Computed values

Hg3Al3S3IBr2 (P31m) was studied in r2SCAN meta-GGA, where its bulk modulus B equals 18 GPa.

Within GGA-PBEsol, LaInRb2S4 (#10) is found to have a bulk modulus B of 43 GPa.

Within GGA-PBEsol, Sc2Zr2Ag (I4/mmm) is found to have a bulk modulus B of 85 GPa.

Ag2Ta (#63) was studied in GGA-PBEsol, where its bulk modulus B equals 162 GPa.

IrAsTe (#31) was studied in GGA-PBEsol, where its bulk modulus B equals 148 GPa.

Within SevenNet-0 (machine-learned potential), MgCaGe (#194) is found to have a bulk modulus B of 44 GPa.

AgCuSc2S4 (I-42m) was studied in PET-OMAD-S (machine-learned potential), where its bulk modulus B equals 70 GPa.

Within CHGNet 0.3.0 (machine-learned potential), Na2Fe2OSe2 (I4/mmm) is found to have a bulk modulus B of 51 GPa.

Al3GaSb3As (#160) was studied in MACE-MPA-0 (machine-learned potential), where its bulk modulus B equals 55 GPa.

Sc2LaNS2 (#164) was studied in GGA-PBEsol, where its bulk modulus B equals 120 GPa.

Within GGA-PBEsol, Ru5Cu3 (Amm2) is found to have a bulk modulus B of 261 GPa.

VNb3 (#63) was studied in GGA-PBEsol, where its bulk modulus B equals 183 GPa.